DFT results

According to r2SCAN, CaFe₂O₂S₂ (P2₁/c) has a volume of 18 Å³ per atom.